Calculated properties

Q: What does DFT-PBEsol give for the band of the C-C stretch of CH3 bonded to C (mixed with the N-C stretch of CH3 bonded to N; 2 modes per cell) at the reacting site after the step N-H* + Hf(NEtMe)4 → N-Hf(NEtMe)3* + HNEtMe on SiO2(101) (α-cristobalite, 4.9 NH2/nm²) (supercell cross-section 1.6 nm²) (remark: not checked against measurements; one of several forms of this termination; the product may have lower forms)?
A: The IR intensity per cell with the field normal to the surface is 36 km/mol.

Task: estimate the rev-vdW-DF2 result for the band of the antisymmetric deformation of SiH3 bonded to Si (2 modes per cell) at the reacting site after the step Si2H6(g) → Si2H5* + H* (at the two atoms of one dimer (bare Si and bare Si)) on otherwise H-covered Si(001)-2×1 (2.4 nm² cell) (remark: not checked against measurements; the product may have lower forms).
Answer: IR intensity per cell with the field normal to the surface 36 km/mol